Simulation summary

| crystal | space group | system | functional | distance between Ag and its nearest neighbor Zn in the +1 charge state [Å] |
|---|---|---|---|---|
| cubic MgZn7Se8 | F-43m | interstitial Ag atom (Ag(i)), an ordered alloy | HSE06 hybrid DFT | 2.65 |